DD-r2SCANH predicts that LiSb3O8 (P21/c, #14) has a calculated min. direct gap of 4.297 eV.

hybrid DFT (HSE06) gives Mg5Y (P4/mmm, #123) an electronic DOS in a window of about ±0.2 eV centered on the Fermi energy of 0.349 states/eV per atom.